## osmium disilicide (OsSi₂) (space group No. 64)
G0W0 from r²SCAN (with r²SCAN's spin-orbit coupling added) results
calculated energy of the minimum direct gap above E_g in G₀W₀ with SO coupling: 0.15 eV

## Al2VO5 (space group Cmcm)
HSE06 results
mean atomic volume: 10.0 Å^3/atom